Calculated properties

- amorphous InGaZnO4 of low density (4.75 g/cm³), Ga atom (bonded to 4 O; 3.38 Å from the defect) at interstitial H (charge -1; as a hydroxyl; nearest metals Zn at 2.5 Å, In at 2.9 Å, Ga at 3.3 Å, Ga at 3.4 Å and Zn at 3.6 Å): LAK on r2SCAN geometries (remark: such values missed their lab check; a learned potential made the glass; it may ionize in a larger cell; metals trap two of the electrons, and in HSE06 such forms are almost never as stable as charge +1) quadrupole coupling C_Q of ⁷¹Ga 11.6 MHz